[r²SCAN molecular dynamics] chlorinated α-Al2O3(0001), with 5.1 terminal Cl and 5.1 bridging OH per nm², recoil ejection of Cl from the surface, kick along the outward normal to the Cl atom, which has 1 Cl-Al bond to the surface and is outermost, 1.37 nm² cell at 0 K, one trajectory after a recoil of 6.463 eV: strongest attractive force pulling the chlorine atom back towards the surface = 3.24 eV/Å, Cl rise at F_max = 0.66 angstrom, polar emission angle as the Cl comes clear of the surface = 2 deg, tangential kinetic energy of the chlorine atom as it breaks free of the surface = 0.00 eV, kinetic energy in the slab upon escape of the chlorine atom = 0.26 eV, Δr_max of the slab atoms as the ejected Cl comes clear = 0.43 angstrom